Crystal & Space group & Method & Direction-averaged hole mass m_h (harmonic mean) [mₑ] \\
\hline
Pb2BiTaO6 & C2/m & rev-vdW-DF2 & 0.512 \\